Computed values

DD-r2SCAN predicts that lanthanum replacing hafnium (LaHf) in hafnon (HfSiO4) (total magnetic moment 2 μB for q = +1 and 1 μB for q = 0) has a mass-weighted displacement ΔQ between the charge states (+1/0) of 3.79 amu^½ Å and a largest displacement of an atom between the charge states (+1/0) of 0.40 Å. hybrid DFT (HSE06) predicts that the titanium-hydrogen pair (Ti(Si)–H(i)) in 4H-SiC (space group P6_3mc) (quasi-cubic Si site, spin moment 0 μB in charge state +1 and 1 μB in charge state 0) (remark: one charge is never the lowest (negative U)) has a mass-weighted displacement ΔQ between the charge states (+1/0) of 3.01 amu^½ Å and a largest displacement of an atom between the charge states (+1/0) of 0.56 Å. hybrid DFT (HSE06) predicts that a vacancy of Al in rhombohedral LaAlO3 (space group R-3c) (net spin 0 μB at charge -1 and 1 μB at charge -2) (remark: one charge is never the lowest (negative U)) has a mass-weighted displacement ΔQ between the charge states (-1/-2) of 6.98 amu^½ Å and a largest displacement of an atom between the charge states (-1/-2) of 1.01 Å. hybrid DFT (HSE06) gives an O vacancy near the interface of nitrided SiO2 on Si0.75Ge0.25(110) strained to Si (layer: amorphous SiO2, distance from interface 1: 3.4 Å, bonded atoms: 2 Si) (remark: one site in one model; one charge is only metastable; this method missed its lab check) a mass-weighted displacement ΔQ between the charge states (+2/+1) of 3.7 amu^½ Å.